Within PBEsol, Fe substituting for Ni (site 1 of 2) in Zr2Ni2P3 in P-1 (1 in 8) is found to have a density of states within about 0.4 eV of the Fermi energy of 0.486 states/eV per atom.